Computed values

crystal, symmetry, system, functional, remark, result
gas-phase formation of Nb(OH)3F2 and HF from Nb(OH)2F3 and H2O by protonolysis, -, -, transition-state theory with Eckart tunneling on PBE0-D3(BJ)//ωB97X-D3(BJ), the same calculation in ωB97M-V missed its lab check on rates; a lower saddle may exist, "log10 of the rate constant in cm³ molecule⁻¹ s⁻¹ (100 °C, high-pressure limit) -15.3; log10 of the rate constant in cm³ molecule⁻¹ s⁻¹ (200 °C, high-pressure limit) -14.9; log10 of the rate constant in cm³ molecule⁻¹ s⁻¹ (300 °C, high-pressure limit) -14.6; log10 of the rate constant in cm³ molecule⁻¹ s⁻¹ (400 °C, high-pressure limit) -14.4"
beta-SiC, -, "Co dopant on a Si site (Co_Si), 3C structure, spin-2 center with net charge -1 and roughly tetragonal (D2d) symmetry", PBEsol on HSE06 geometries, not a gapped ground state in this method, net spin on all the C atoms 1.24 electrons; net spin on all the Co atoms 2.28 electrons; net spin on all the Si atoms 0.47 electrons
zinc-blende BAs, -, "As-on-B antisite defect (As_B), total magnetic moment 0 μB for q = +2 and 1 μB for q = +1", HISS, such values missed their lab check, vertical emission energy if radiative (electron capture at charge +2) 0.93 eV; vertical photoionization energy (electron release from charge +1) 1.10 eV; vertical emission energy if radiative (hole capture at charge +1) 1.05 eV; vertical photoionization energy (hole release from charge +2) 1.22 eV
chlorine substituting for oxygen in amorphous InGaZnO4 with a low density of 5.53 g/cm³, -, "O site, originally CN = 3 with r(O–Ga) = 1.81, 1.90 Å and r(O–In) = 2.14 Å", DD-PBE0, a learned potential made the glass; not checked against measurements; one site in one model, "Fermi level, counted upwards from the conduction band minimum, at which the ion takes two electrons and parts into a neutral O vacancy and a distant ion (charge +1) -0.22 eV"
polar orthorhombic (Pca21) HfO2 with Eu on 12.5% of the cation sites and compensating vacancies on 3.12% of the O sites, -, "stress-free, one quasi-random Hf28Eu4O62 cell, uniform polarization reversal with the polar and spacer layers swapping roles", PBEsol, the same calculation in r2SCAN+rVV10 missed its lab check; real films switch at far lower fields, intrinsic coercive field from the path's steepest slope (forward) 9.2 MV/cm; intrinsic coercive field from the path's steepest slope (backward) 1.7 MV/cm
amorphous indium gallium zinc oxide with an atomic ratio of In:Ga:Zn = 1:4:1, -, "13 O atoms (those within 4 Å of the defect) at an O vacancy holding one H (charge -1; as H on metal; the missing O was bonded to 1 In and 2 Ga; nearest metals Ga at 1.8 Å, Ga at 2.0 Å, In at 2.5 Å, Zn at 3.3 Å and Ga at 3.4 Å)", r2SCAN, "not checked against measurements; a learned potential made the glass; it may ionize in a larger cell; metals trap two of the electrons, and in HSE06 such forms are almost never as stable as charge +1; without the cell's charged background, about 0.2 eV higher per unit of positive charge", mean initial-state O 1s binding-energy shift (relative to the same atoms without the defect) 0.00 eV
Ni3Si, Pm-3m, "Zn diffusing by the vacancy mechanism, occupying the Ni lattice site, associated with a missing Ni atom", r2SCAN, not checked against measurements, solute-vacancy binding energy (positive if they attract) 0.15 eV
non-crystalline SiO2 bearing 4.1 fluorine atoms per nm², -, "etch step (*O)SiF3 + H2O(g) → *OH + SiF3(OH)(g) (H2O breaking the last Si-O back bond; once the site has reacted with 2 HF), reacting Si initially has nearest neighbors F at 1.56, 1.57 and 1.57 Å and O at 1.60 Å and loses its bond to the one at 1.60 Å, 1.45 nm² cell", r2SCAN+rVV10, "one patch of a glass that a learned potential made; one site of one small amorphous model; the surface is metastable, as it has a lower form", zero-point correction to the activation barrier (from the adsorbed state) -0.09 eV; zero-point correction to the transition-state energy (relative to the separated reactants) 0.01 eV; zero-point correction to the adsorption energy before reaction 0.09 eV; zero-point correction to the reaction energy (from the separated reactants to the separated products) 0.03 eV
theta-Al2O3, -, "vacancy–Hf complex (Vac_Al–Hf_Al), charge +1, spin 3/2, on the Al site with 4 O at a mean 1.77 Å and the Al site with 4 O at a mean 1.77 Å, about Cs symmetry, nucleus: O with 2 Al at 1.80 to 1.89 Å, with the most spin, mean of 2 alike", r2SCAN on HSE06 geometries, the ground state is unsure; in a test radical the isotropic part was over 25% off the all-electron value, isotropic ¹⁷O hyperfine coupling a -33.2 MHz; axial ¹⁷O hyperfine coupling b (A∥ = a + 2b) -40.1 MHz
baddeleyite-type HfO2, -, "Sn–Nb complex (Sn_Hf–Nb_Hf), charge +1, atom: O with 1 Sn at 2.07 Å, 1 Nb at 2.08 Å and 1 Hf at 2.10 Å, 2.1 Å from the defect", PBEsol ΔSCF on r2SCAN geometries, such values missed their lab check, core-level O 1s binding-energy shift (relative to the same site in the perfect crystal) 0.40 eV; core-level O 1s binding-energy shift (relative to the mean over O's sites in the perfect crystal) 0.17 eV
amorphous In-Ga-Zn oxide (In:Ga:Zn = 3:1:1), -, "O atom (bonded to 4 In; 2.65 Å from the defect) at an O vacancy (charge 0; the missing O was bonded to 2 In and 2 Zn; nearest metals Zn at 1.5 Å, In at 1.9 Å, In at 2.3 Å, Zn at 2.3 Å and Zn at 3.5 Å)", LAK on r2SCAN geometries, such values missed their lab check; a learned potential made the glass; it may ionize in a larger cell, quadrupole coupling C_Q of ¹⁷O 3.22 MHz
alpha-quartz GeO2, -, "Si–Al complex (Si_Ge–Al_Ge), charge -1, C1 symmetry, local vibrational mode: the 5th highest of 11, in a phonon gap", r2SCAN, -, angle of the motion from the c axis (for the defect's Si) 49 degrees
polar orthorhombic (space group No. 29) Hf0.5Zr0.5O2 co-substituted with La (6.25% of cation sites) and Gd (6.25% of cation sites) plus compensating O-site vacancies (3.12% of O sites), -, "fully relaxed, single Hf14Zr14La2Gd2O62 SQS", r2SCAN+rVV10, -, mean Born effective charge of La 4.27 e; mean Born effective charge of Hf 5.18 e; mean Born effective charge of Zr 5.28 e; mean Born effective charge of Gd 3.99 e; mean Born effective charge of O -2.63 e
bare (10-10) facet of hexagonal wurtzite ZnO, -, "C atom (in C5HF6O2; bonded to 3 F and C; one of 2 alike) of reacted hexafluoroacetylacetone (enol) (split into C5HF6O2 (on Zn) and H (on O)), surface coverage 0.75 nm⁻²", HSE06 ΔSCF on r2SCAN+rVV10 geometries, "its lab check passed, but had no case like this; other products may be lower", "core-level C 1s binding energy (from the vacuum level of the adsorbate-free surface, calibrated to one measured line) 297.76 eV"
MgO, -, "N–N complex (N_O–N_O), charge +3, spin 1/2, about C2v symmetry, nucleus: Mg with 4 O at 1.89 to 2.11 Å and 2 N at 1.98 to 2.54 Å, 2.54 Å from the atom with the most spin, mean of 2 alike", PBEsol on HSE06 geometries, -, quadrupole coupling eQVzz/h of ²⁵Mg -5.40 MHz; net spin on the atom (in its Voronoi cell) 0.027 electrons
fluorinated monoclinic HfO2(-111) surface at a F coverage of 18.3 nm⁻², -, "top Hf atom (originally bonded to 6 F; already out on the surface, 6.3 Å from its lattice site) carrying 4 NH2 (the surface has 4 F fewer), surface: rebuilt, cell area: 1.31 nm²", r2SCAN+rVV10, "the surface has many rebuilt forms, and lower ones may exist; the surface is metastable, as it has a lower form", Bader charge of the Hf atom 2.62 e; total Bader charge of the ligands -2.24 e; outward displacement of the Hf atom -0.63 Å; length of the Hf atom's shortest bond to the surface 2.23 Å; number of the Hf atom's remaining bonds to the surface 1
beta-Ga2O3, C2/m, "Mg on Ga's site next to S on O's site, charge 0, spin 1/2, on the O site with 3 Ga at a mean 1.91 Å and the Ga site with 6 O at a mean 2.00 Å, about C1 symmetry, nucleus: Ga with 5 O at 1.93 to 2.08 Å and 1 S at 2.33 Å, 2.33 Å from the atom with the most spin", DD-PBE0 on HSE06 geometries, this charge is never the stable one; the isotropic part lacks core polarization, isotropic ⁶⁹Ga hyperfine coupling a -41.4 MHz; axial ⁶⁹Ga hyperfine coupling b (A∥ = a + 2b) -0.80 MHz
amorphous Ga-Zn oxide (Ga:Zn = 1:5), -, "O atom (bonded to 1 Ga and 3 Zn at 1.90 to 2.05 Å), defect-free, quenched sample 5", r2SCAN, such values missed their lab check; a learned potential made the glass, quadrupole coupling C_Q of ¹⁷O -1.65 MHz; field-gradient asymmetry η 0.41
W diffusion along the Σ5 (001) twist GB in fcc Rh, -, -, RPBE, the same calculation in r2SCAN missed its lab check, "activation energy including any defect formation (along [310]) 2.17 eV; activation energy including any defect formation (along [-130]) 2.15 eV; activation energy in the easiest direction minus the bulk's -1.76 eV; activation energy in the easiest direction minus the bulk's, plus the segregation energy -1.91 eV"
Si vacancy on the Si-terminated (101) surface of C11b WSi2, -, "bulk-terminated, minimum-surface-energy termination", r2SCAN, this method missed its lab check on pure metals' adatoms; this ideal face wouldn't be stable in equilibrium; may not be converged with the cell's size, "activation energy of diffusion, formation plus migration (along [010], stoichiometric crystal at 300 °C) 3.26 eV; activation energy of diffusion, formation plus migration (across [010], stoichiometric crystal at 300 °C) 3.64 eV"
one carbon atom introduced into the amorphous Ru70Ta30 structure, -, "in one cell, at the most stable site, with nearby atoms Ru 1.98, Ru 2.01, Ru 2.12, Ru 2.14, Ta 2.15, Ta 2.31 Å away, without zero-point energy", RPBE on rescaled r2SCAN geometries, not checked against measurements; a learned potential made the glass, "solution energy at the most stable site (per atom, from diamond) -0.26 eV"
the reaction Al(CH3CH(CH2)CH3)2* + Ti(CH3)Cl3* → Al(CH3CH(CH2)CH3)2Cl* + Ti(CH3)Cl2* on Al-terminated Al3Ti(110), -, -, optB88-vdW//rev-vdW-DF2, this method puts whole depositions too far uphill, reaction energy (each species adsorbed separately) 0.32 eV
"β-phase Si3N4(0001) (areal densities: OH 6.0 nm⁻², NH 6.0 nm⁻²)", -, "ordered monolayer of the aminosilane C15H35NOSi (O-H* + R-SiMe2(NMe2) → O-SiMe2R* + HNMe2, R = 11-hydroxyundecyl), surface density 2 molecules per nm², 1 in each cell", rev-vdW-DF2, this kind of calculation missed its lab check; such changes were mostly too negative, "change in work function on coating (the step in the vacuum level, with no band bending) -1.58 eV"
"loss of one H atom from adsorbed CH3CH to the Si/Ti-terminated Ti5Si3(0001) surface, leaving CH3C* and H*", -, -, r2SCAN+rVV10//rev-vdW-DF2, "the same calculation in rev-vdW-DF2 missed its lab check; run without spin, with rev-vdW-DF2's change with spin added; the program warned about an electronic state", activation barrier from the adsorbed reactant 0.50 eV
aluminum substituting for hafnium near the interface of amorphous HfO2 on amorphous Al2O3, -, "distance to interface 2 = 2.2 Å, in a-HfO2, O coordination number 6", TASK, one site in one model; shallow levels aren't counted, stable charge with the Fermi level at the VBM of amorphous HfO2 1 e; stable charge with the Fermi level at the CBM of amorphous HfO2 -1 e
bare monoclinic-phase ZrO2 (-111) substrate, -, "F atom (bonded to C, and to Zr of the surface; one of 2 alike) of intact adsorbed octafluorocyclobutane, surface coverage 0.75 nm⁻²", PBEsol ΔSCF on r2SCAN+rVV10 geometries, "its lab check passed, but had no case like this", "core-level F 1s binding energy (from the vacuum level of the adsorbate-free surface, calibrated to one measured line) 694.01 eV"
an SnS-type monolayer of PbS, -, relaxed from a polar start, r2SCAN, not checked against measurements; it has no polar well, lattice constant along the armchair axis 4.216 Å; lattice constant along the zigzag axis 4.217 Å; thickness between its outer atomic planes 2.87 Å; polar displacement of the metals along the armchair axis 0.004 Å
"Si(100)-(2×1), with one I on each dimer atom", -, "etch step (*Si)2(*SiI)SiI + I(g) → Si-I-Si, with the radical bridging the two atoms whose bond has parted (I• breaking the Si-Si back bond), 1.18 nm² cell", RPBE//r2SCAN+rVV10, not checked against measurements; includes the strain of a crowded layer; other bonds change too; the product isn't quite the equation's; without the halogen atom's spin-orbit coupling, "reaction energy (from the separated reactants to the product, at the best site found) 1.68 eV"
Pca21 Hf0.5Zr0.5O2(001) capacitor with SrO-terminated SrVO3(001) electrodes under short-circuit boundary conditions, -, "8 cation planes thick, ordered alloy, cubic perovskite SrVO3 strained to fit the film, abrupt single-domain model, polarization counted from cubic fluorite", PBEsol with a finer k-mesh on r2SCAN+rVV10 geometries, the same calculation in r2SCAN+rVV10 missed its lab check; the electrode is strained by up to 6.8%; sensitive to spin; includes any change in the interface's bonding, change in the electron barrier on polarization switching (pointing away from the electrode minus toward it) -0.75 eV
the second transition state in the aqueous cleavage of the Al-N bond of AlCl2(H2O)-NHAl(OH)2(H2O) (a cluster model of AlN) by H2O2 (keeping its O-O bond), -, "3 further explicit waters, etchant at 1 mol/L, a path on which the metal first binds the new group; at this point: Al-N breaks", ωB97M-V/SMD//B3LYP-D4, -, Al-N Wiberg bond order (bond to the leaving group) 0.09; intrinsic atomic orbital charge on the central Al 1.21 e; intrinsic atomic orbital charge on the leaving N -1.08 e
180°-rotated stack of monolayer MgBr2 on monolayer ZrSe2 with its registry midway between AbC AcB and AbC BaC, -, "stacking listed bottom to top, anions in uppercase, layers strained to a common in-plane lattice constant", LDA, not checked against measurements, energy relative to AbC AcB stacking 18.48 meV per unit cell; interlayer spacing between the facing atomic planes 3.179 Å; electrostatic potential step (vacuum above minus below) 148.9 mV
2H-phase WSe2 (P63/mmc) with 4.17% Mo-for-W substitution (dopant concentration 6.7×10²⁰ cm⁻³), -, "neutral dopants periodically arranged in the layered bulk, cell fixed to the undoped r2SCAN+rVV10 one, spin-orbit interaction omitted", LAK on r2SCAN+rVV10 geometries, not checked against measurements, "dopant scattering potential for electrons (rms matrix element times cell volume, between states 0.64 Å⁻¹ apart and 0.01 eV from the band edge) 11 eV Å³"